Calculated properties

Compound, Space group, Method, Remark, Formation energy [eV/atom]
CdZnSiO4, "P2/m, no. 10", PBEsol, -, -1.86
ordered In0.8Ga0.2As0.6Sb0.4, "Cm, no. 8", PET-OMAD-S+D3(BJ) (machine-learned potential), -, -0.07
Ca2IrZn6, "P-3m1, no. 164", PBEsol, -, -0.28
Sr2VN3, "C2/c, no. 15", r2SCAN+D3(BJ)-ATM, doubtful: it includes the strain energy of another functional's geometry, -1.40
ordered In0.5GaAl0.5S3, "C2/c, no. 15", LDA, doubtful: it includes the strain energy of another functional's geometry, -0.86
PtTeSe3S, "P1, no. 1", r2SCAN+rVV10, -, -0.17
CdAlAsSe, "R3m, no. 160", PBEsol+D3(BJ), doubtful: it includes the strain energy of another functional's geometry, -0.41
V5Al3, "I-4m2, no. 119", WC, doubtful: it includes the strain energy of another functional's geometry, -0.15
Sc6Sn2N, "Fm-3m, no. 225", MACE-MPA-0 (machine-learned potential), -, -0.84
Sc2Al3Ge2, "C2/m, no. 12", PBEsol, -, -0.54
Ba7GaBi2O2, "I4/mmm, no. 139", SevenNet-0 (machine-learned potential), -, -1.40
Sn2Te3, "Pnma, no. 62", MACE-MPA-0 (machine-learned potential), doubtful: it includes the strain energy of another functional's geometry, -0.18